First-principles data

Crystal, Space group, Case, Theory, Remark, Energy relative to the hcp structure [meV/atom]
omega-Ti, -, -, spline MEAM (force field), -, -4.91
face-centered cubic Pd, -, -, GFN1-xTB (tight binding), -, -11.10
4H-Ag, P63/mmc, started as P63/mmc, TPSS, doubtful: it includes the strain energy of another functional's geometry, -3.31